DFT results

- Be2PoTe in P3m1: r2SCAN+rVV10 volume 23.6 Å³/atom
- Cs2SiF6 in Fm-3m: r²SCAN hole self-trapping energy 1.73 eV, depth of the self-trapped hole's level 5.88 eV
- cubic strontium fluoride: r2SCAN+rVV10 hole self-trapping energy 1.63 eV, depth of the self-trapped hole's level 4.42 eV
- SnZr2 in I4/mmm: r²SCAN density 7.30 g/cm³, cohesive energy 5.41 eV/atom, states at Fermi level 0.686 per eV per atom